crystal  space group  theory  bulk modulus B_0 [GPa]
rhombohedral Ca2PtAl3  #166  HSE  79